Within PET-OMat-S (machine-learned potential), ordered In<sub>0.5</sub>Ga<sub>0.5</sub>Sb (space group No. 156) is found to have a Hill-averaged shear modulus G<sub>H</sub> of 20.94 GPa, a Hill-averaged Young's modulus of 53.30 GPa, a single-crystal elastic constant C11 of 68.30 GPa, a single-crystal elastic constant C12 of 27.87 GPa, a single-crystal elastic constant C13 of 19.27 GPa and a single-crystal elastic constant C33 of 82.86 GPa.
A sheet of WSSe was studied in PBE, where its formation energy per atom equals -0.68 eV atom⁻¹.
Within HSE06, defect chalcopyrite CdAl<sub>2</sub>Te<sub>4</sub> (-3% biaxial strain parallel to (001)) is found to have a calculated bandgap energy of 2.12 eV.
Within HSE06@PBE, YAl5N6 (space group P3m1) (+4.5% biaxial strain in the (11-20) plane) is found to have a calculated bandgap energy of 3.52 eV.